Computed values

Q: What does DFT (r2SCAN) give for Ba3AgCrN3 (space group P63/m)?
A: The surface energy of the lowest termination of the easiest face is 0.47 J/m² and the work function of the lowest termination of the easiest face is 2.56 eV.

Q: What does r²SCAN+rVV10 give for RbK2Sc9Te12 (space group C2/m, No. 12)?
A: The surface energy of the lowest termination of the easiest face is 0.41 J/m².

Q: What does DFT (r2SCAN) give for CsY3Al4Te2 (space group P-6m2, No. 187)?
A: The surface energy of the lowest termination of the easiest face is 0.37 J/m².

Q: What does DFT (r2SCAN) give for LaScSiS (space group Cmcm, No. 63)?
A: The surface energy of the lowest termination of the easiest face is 0.53 J/m² and the work function of the lowest termination of the easiest face is 2.09 eV.

Q: What does DFT (r2SCAN) give for SrSc2RuGe (space group P4/nmm, No. 129)?
A: The surface energy of the lowest termination of the easiest face is 0.45 J/m² and the work function of the lowest termination of the easiest face is 1.85 eV.

Q: What does DFT (r2SCAN) give for Y15ThN16 (space group Im-3m, No. 229)?
A: The surface energy of the lowest termination of the easiest face is 1.09 J/m² and the work function of the lowest termination of the easiest face is 1.91 eV.

Task: estimate the DFT (r2SCAN) result for Ba2Ca13Pt6In3 (space group C2/m, No. 12).
Answer: surface energy of the lowest termination of the easiest face 0.44 J/m² and work function of the lowest termination of the easiest face 2.01 eV

Q: What does DFT (r2SCAN) give for rutile NbO2 (space group P42/mnm)?
A: The surface energy of the lowest termination of the easiest face is 1.18 J/m² and the work function of the lowest termination of the easiest face is 4.91 eV.

Q: What does DFT (r2SCAN) give for BaMn2Co4Ge2 (space group P4/mmm, No. 123)?
A: The surface energy of the lowest termination of the easiest face is 0.26 J/m² and the work function of the lowest termination of the easiest face is 1.29 eV.

Task: estimate the DFT (r2SCAN) result for Sc4CoRu3 (space group I4/mmm, No. 139).
Answer: surface energy of the lowest termination of the easiest face 1.21 J/m² and work function of the lowest termination of the easiest face 2.87 eV

Task: estimate the DFT (r2SCAN) result for YZr4N4 (space group I4/m, No. 87).
Answer: surface energy of the lowest termination of the easiest face 1.46 J/m² and work function of the lowest termination of the easiest face 2.73 eV

Task: estimate the r²SCAN+rVV10 result for BaIr4Bi12 (space group Im-3, No. 204).
Answer: surface energy of the lowest termination of the easiest face 0.51 J/m²

Q: What does r²SCAN+rVV10 give for BaSc4Os2Sn (space group Cmcm, No. 63)?
A: The surface energy of the lowest termination of the easiest face is 0.33 J/m² and the work function of the lowest termination of the easiest face is 2.08 eV.

Q: What does DFT (r2SCAN) give for FePd3 (space group I4/mmm)?
A: The surface energy of the lowest termination of the easiest face is 1.59 J/m² and the work function of the lowest termination of the easiest face is 4.84 eV.

Task: estimate the DFT (r2SCAN) result for Ba4Cu7Sc2AlO6 (space group Imm2).
Answer: surface energy of the lowest termination of the easiest face 0.24 J/m² and work function of the lowest termination of the easiest face 2.90 eV

Task: estimate the DFT (r2SCAN) result for LaTa2Ru3 (space group P6/mmm, No. 191).
Answer: surface energy of the lowest termination of the easiest face 0.88 J/m² and work function of the lowest termination of the easiest face 2.52 eV